Computed values

Compound	Space group	Case	Functional	Remark	Result	experimental value
InGa5Al2O12	P1, No. 1	-	DFT-r2SCAN	doubtful: the cell isn't fully relaxed	cell volume per atom 10 Å³ per atom	-
Zr2TiNi	P4/mmm, No. 123	-	DFT-PBEsol	-	c13 109.8 GPa; c33 140.9 GPa; c44 60.13 GPa; polarization-averaged intraband plasma energy 4.052 eV; ħω_p,ab 4.227 eV; c-axis unscreened plasma energy 3.676 eV	-
LaIn2Al	P4/mmm, No. 123	-	SCAN	-	D(E) averaged from about 0.2 eV below to about 0.2 eV above EF 0.478 states/eV per atom	-
In6GaP4As3	R3m	-	DFT-PBEsol	doubtful: the gap is so narrow that the bands may be crossed or inverted	calculated band-gap energy 0.0 eV	-
NiAu4Ag	P4/mmm, No. 123	-	EAM (force field)	-	minimum optical phonon frequency ω_min at the Γ point (imaginary modes negative) 44.40 cm-1	-
HfSn2S6	R-3, No. 148	-	DFT-r2SCAN	-	calculated minimum direct band gap 1.360 eV	-
Fe3PdP	Pm-3m, No. 221	-	MS-PBEl	-	E_f 0.4 eV/atom	-
In4PAsSb2	P-42m, No. 111	-	DFT-PBEsol	-	VRH shear modulus G 23.66 GPa; Young's modulus (Voigt–Reuss–Hill average) 61.36 GPa; c11 71.51 GPa; c12 39.77 GPa; c13 39.63 GPa; c33 71.58 GPa	-
B2 TiAl	Pm-3m	-	TPSS	-	cell volume per atom 16 Å³ per atom	-
SrCaAg4S4	C2/m, No. 12	-	SCAN	-	electron effective mass m* 0.19 m_e	-
CdGaAlSTe3	P1, No. 1	-	DFT-r2SCAN	-	crystallographic density Dx 4.859 g/cm3; ⟨dNN⟩ 2.478 Å; cell parameter a 6.068 Å; length of lattice vector b 6.146 Å; unit-cell parameter c 7.080 Å; average distance d_avg from Te to the 3 nearest atoms 2.699 Å	-
In2Al	I4/mcm, No. 140	-	DFT-PBEsol	-	D(E) averaged from about 0.2 eV below to about 0.2 eV above EF 0.416 states/eV per atom; polarization-averaged intraband plasma energy 8.995 eV; ħω_p,ab 9.087 eV; c-axis unscreened plasma energy 8.807 eV; direction-averaged ρλ 8.225 10⁻¹⁶ Ω m²; basal-plane ρλ 8.083 10⁻¹⁶ Ω m²	-
Ca3HfZr2Bi6	C2/m	-	DFT-PBEsol	-	E_f -0.6 eV/atom	-
zinc-blende HgSe	F-43m	-	AM05	-	calculated band-gap energy 0.0 eV	band gap = 0.0 eV (zero-gap material)
Rb3LaF6	C2/m	-	SevenNet-0 (machine-learned potential)	-	cell volume per atom 24 Å³ per atom	-
TiNbNi2Zn2	P-3m1, No. 164	-	PET-OMat-S (machine-learned potential)	-	cell volume per atom 14 Å³ per atom	-
Mg2Pb2SeTe3	P-4m2, No. 115	-	DFT (LDA)	-	cell volume per atom 37 Å³ per atom	-
Sc2CoIn	P4/mmm	-	DFT-PBEsol	-	minimum optical phonon frequency ω_min at the Γ point (imaginary modes negative) 104.0 cm-1	-
HfRuIrTl	F-43m, No. 216	-	DFT (LDA)	-	D(E) averaged from about 0.2 eV below to about 0.2 eV above EF 0.156 states/eV per atom; average electron speed at the Fermi level 4.078 10⁵ m/s	-
RbCdIrBr4Cl2	C2, No. 5	(100) in-plane biaxial strain of +3.6%	DFT-r2SCAN	-	cell volume per atom 34 Å³ per atom	-
MgCd5ZnTe7	R3m	-	r²SCAN+rVV10	-	mh* (harmonic average over directions) 0.271 m_e	-
Ti5Ga	Cmmm, No. 65	-	RPA@PBEsol	doubtful: it includes the strain energy of another functional's geometry	E_f -0.2 eV/atom	-
Cs2KAlH6	Fm-3m, No. 225	-	DFT-r2SCAN	-	VRH Poisson's ratio 0.208; longitudinal acoustic velocity (polycrystalline average) 3.770 km s⁻¹; shear sound speed (polycrystalline) 2.290 km s⁻¹; θD from elastic constants 291.3 K	-
Cr2Fe3CoGa2C2	Fmmm	-	DFT-PBEsol	-	magnetic moment 0.6 Bohr magnetons per atom	-